First-principles data

With TASK on r2SCAN geometries, we obtain for Zr_Ga-doped α-Ga₂O₃ (R-3c) at 3.12% Ga-site occupancy (1.3×10^21 cm^-3) (periodic array of neutral dopants, at the undoped r2SCAN lattice, no spin-orbit coupling) (remark: not checked against measurements) a n/ND of 1. Calculations on an O vacancy holding one H in amorphous In-Ga-Mg oxide (In:Ga:Mg = 1:1:1) (mean over sites) with DFT-HSE06 (remark: a learned potential made the glass; not checked against measurements) yield a lowest elementary-step barrier for H leaving a metal to become a hydroxyl, charge +1 of 1.12 eV and a minimum single-hop migration barrier of H among metal sites, q = +1 of 1.71 eV. Calculations on H loss from SiH₃N(CH₃)₂* to give SiH₂N(CH₃)₂* and H* on the Si-terminated (112) facet of tetragonal-phase MoSi₂ already carrying 5.6 I adatoms per nm² (1.24 nm² cell) with rev-vdW-DF2 (remark: this method missed its lab check on clean surfaces' barriers; the surface itself rearranges; the layer rearranges into a higher form than its reference, and a lower one may exist; the search may have missed a lower arrangement of the layer; it binds differently on the clean surface) yield a transition-state energy relative to that on the clean surface, both referenced to the gas phase of 1.00 eV. With PBEsol ΔSCF on r2SCAN+rVV10 geometries, we obtain for an N atom (in C3H11AlNO3; bonded to 3 C and Al) of the adsorbed product of the step O-AlH2(NMe3)* + O3 → O-AlH(NMe3)(OOOH)* (earlier: AlH3(NMe3) binds at O-H and loses H as H2) on low-cristobalite SiO₂ (101) facet terminated by single silanols at 4.9/nm² (coverage 0.61 per nm²) (remark: its lab check passed, but had no case like this; the product may have lower forms) a BE(N 1s) relative to E_vac of the surface prior to adsorption (single-line experimental calibration) of 407.03 eV.